gaseous TaF4(NHMe)⁻, doublet, anion of: tetrafluoro(methylamido)tantalum
functional: ωB97X-D3(BJ)
maximum F-Ta-N angle: 112 °